Simulation summary

## YBi3C6N12 (R3)
HSE06 results
ΔH_mix relative to Y2C3N6 (R-3c) and Bi2C3N6 (R-3c): -1.313 meV/atom